r2SCAN+DMFT at 600 K run on orthorhombic CaVO3 in Pnma finished: magnetic-ion character at the poorer band edge in DMFT, set to 0 if gapless or if a wide band determines the gap = 0.00 %
r²SCAN run on Ti4CN in P2_1/c finished: K_0 = 205 GPa
r²SCAN run on Ba3CrO6 in Cmc2_1 finished: elastic shear modulus = 16 GPa, elastic modulus = 41 GPa
derived from AFQMC on cohesion (with the RPA's size correction) run on silicon monoselenide (SiSe) in Cmc2_1 finished: correlation contribution to E_coh = 1.74 eV per atom
r²SCAN run on La2Cu6P5 in I4/mmm finished: calculated band-gap energy = 0.0 eV
HSE06 run on Al3AsSe3 in Cm finished: calculated band-gap energy = 2.0 eV
r²SCAN run on NiPt4 (231) in I4/m finished: electron work function = 5.3 eV
r²SCAN run on Ba6ZrS8 in Fm-3m finished: theoretical density = 3.91 g/cc, signed distance to the hull of all other phases (positive above) = 33 meV atom⁻¹, cohesive energy = 5.07 eV per atom
r²SCAN run on calcium thioaluminate (CaAl2S4) in Fddd finished: K_0 = 48 GPa
HSE06 run on lithium calcium germanate (Li2CaGeO4) in I-42m finished: net magnetic moment μ = 0.0 μB/atom
PBEsol+DMFT at 600 K with a fixed double counting, paramagnetic run on Mn2Ga5 in P4/mbm finished: charge gap of the paramagnetic DMFT solution = 0.0 eV, largest instantaneous local magnetic moment along one axis from DMFT = 2.79 μ_B, largest long-time local moment (z component, paramagnetic DMFT) = 2.20 μ_B
r²SCAN run on BaTcO3 in Pm-3m finished: formation energy = -2.4 eV per atom
r²SCAN run on NiIrO4 in Cmmm finished: maximum local magnetic moment = 1.47 μ_B, magnetic polarization J = 0.00 T, magnitude of the spin polarization at the Fermi level = 0.00 %, energetic preference for ferromagnetism over the lowest-lying alternative ordering = -16 meV per magnetic atom
HSE06 run on AgCuAl2Se4 in I-42m finished: calculated direct gap E_g^dir = 1.76 eV, theoretical density = 4.83 g/cc, signed distance to the hull of all other phases (positive above) = 34 meV atom⁻¹
r²SCAN run on LaPdAl3 in I4mm finished: volume per atom = 20 Å^3/atom
HSE06 run on Rh2O3 in R-3c finished: calculated direct gap E_g^dir = 2.71 eV; vs expt.: Rh2O3 (III, Pbca): band gap 1.2 eV